ordered W0.5Mo0.5S2 in P-6m2 by PBE+D3(BJ) → lowest Γ-point phonon frequency excluding acoustic modes (imaginary reported as negative) 33.87 1/cm, average electronic part of the relative permittivity 12.18, zero-frequency electronic refractive index (directional average) 3.490
B2 rubidium bromide, uniaxial [110] strain of +2.25%, laterally clamped by PBE → lowest Γ-point phonon frequency excluding acoustic modes (imaginary reported as negative) 51.77 1/cm
NaBiZr2O6 in R3, +1% biaxial strain in the (10-10) plane by r2SCAN → lowest Γ-point phonon frequency excluding acoustic modes (imaginary reported as negative) 101.1 1/cm, average electronic part of the relative permittivity 4.726, zero-frequency electronic refractive index (directional average) 2.174
ordered Hg0.5Zn0.5S0.875Se0.125 in P3m1 by PBE → lowest Γ-point phonon frequency excluding acoustic modes (imaginary reported as negative) 17.78 1/cm
ordered AlP0.5As0.25Sb0.25 in Pm by PET-OMat-S+D3(BJ) (machine-learned potential) → lowest Γ-point phonon frequency excluding acoustic modes (imaginary reported as negative) 38.68 1/cm
Al2ZnCuBe2 in Pm by PET-OMat-S (machine-learned potential) → lowest Γ-point phonon frequency excluding acoustic modes (imaginary reported as negative) -143.6 1/cm
CrIn2O6 in P-31m, uniaxial strain ε = -3% along [0001] by PBEsol → lowest Γ-point phonon frequency excluding acoustic modes (imaginary reported as negative) -152.6 1/cm
ordered Sn0.25Si0.75 in P3m1 by GFN1-xTB (tight binding) → lowest Γ-point phonon frequency excluding acoustic modes (imaginary reported as negative) 55.44 1/cm
AlGa3P4 in P-43m, +3% biaxial strain in the (001) plane, other dimensions held by PBEsol → lowest Γ-point phonon frequency excluding acoustic modes (imaginary reported as negative) 100.4 1/cm
cubic cadmium telluride, biaxially strained by -3% in the (001) plane, cell otherwise fixed by SevenNet-0 (machine-learned potential) → lowest Γ-point phonon frequency excluding acoustic modes (imaginary reported as negative) 142.7 1/cm
manganese diboride (MnB2) in P6/mmm by PBE (remark: not the ground state) → lowest Γ-point phonon frequency excluding acoustic modes (imaginary reported as negative) 375.4 1/cm
Na3As-type lithium phosphide, biaxially strained by +3% in the (0001) plane, cell otherwise fixed by PBEsol → lowest Γ-point phonon frequency excluding acoustic modes (imaginary reported as negative) 119.2 1/cm
ScInSe3 in P63/mmc by PBEsol → lowest Γ-point phonon frequency excluding acoustic modes (imaginary reported as negative) 28.02 1/cm
B2AsSb in P-4m2, +1% biaxial strain in the (001) plane by MACE-MPA-0+D3(BJ) (machine-learned potential) → lowest Γ-point phonon frequency excluding acoustic modes (imaginary reported as negative) 128.6 1/cm
C15 V2Ta in Fd-3m by r2SCAN → lowest Γ-point phonon frequency excluding acoustic modes (imaginary reported as negative) 148.2 1/cm
zinc-blende indium(III) phosphide, (001) plane strained biaxially by +1% by rev-vdW-DF2 → lowest Γ-point phonon frequency excluding acoustic modes (imaginary reported as negative) 283.9 1/cm